Simulation summary

At the DFT (r2SCAN) level, orthorhombic strontium peroxide (space group Cmcm) (+2% biaxial strain in the (001) plane) shows a frequency of the lowest Γ-point optical mode (negative values denote imaginary frequencies) of 99.23 cm-1, a ⟨ε<sub>∞</sub>⟩ of 2.618 and an orientationally averaged refractive index in the long-wavelength limit of 1.618.
According to DFT-PBEsol, wurtzite cadmium selenide (space group P6<sub>3</sub>mc) has a frequency of the lowest Γ-point optical mode (negative values denote imaginary frequencies) of 32.98 cm-1, an average lattice thermal conductivity at room temperature of 7.791 W/(m K), a c-axis κ<sub>lat</sub> at room temperature of 8.305 W/(m K) and an average lattice thermal conductivity of the isotopically pure crystal at room temperature of 8.003 W/(m K). As measured, it has a thermal conductivity of 6.2 W/(m K) (wurtzite, single crystal) and a thermal conductivity of 6.9 W/(m K) (hexagonal, single crystal, along c).
According to AM05, chalcopyrite silver aluminum telluride (+1.6% biaxial strain in the (110) plane) has a strain energy of 3.778 meV per atom and an average of the two in-plane principal stresses (tension taken as positive) of 1.251 GPa.
At the MS1 level, orthorhombic KLi<sub>2</sub>F<sub>3</sub> (potassium lithium fluoride) (space group Immm) (remark: doubtful) shows an orientationally averaged effective hole mass (harmonic average) of 2.476 m0.
According to r²SCAN+SOC, orthorhombic RuPtO<sub>4</sub> (ruthenium platinum oxide) (space group Cmmm) (+2.4% biaxial strain in the (001) plane) has a volume per atom of 11.0 Å^3/atom.
According to hybrid DFT (HSE06), tetragonal Ba<sub>2</sub>IrO<sub>4</sub> (barium iridium oxide) (space group I4/mmm) (-0.5% biaxial strain in the (110) plane) has a frequency of the lowest Γ-point optical mode (negative values denote imaginary frequencies) of 94.61 cm-1.
At the MN15-L level, tetragonal V-Mn-Ga compound VMnGa (space group I4mm) (+0.75% uniaxial strain along [001]) shows a near-Fermi-level density of states (DOS, window half-width ≈ 0.2 eV) of 0.932 states/eV per atom and a Fermi velocity averaged over the Fermi surface of 2.470 10⁵ m/s.
At the hybrid DFT (HSE06) level, trigonal LiInAs (lithium indium arsenide) (space group P-3m1) (on the lattice of LiInP) shows a calculated bandgap of 0.73 eV.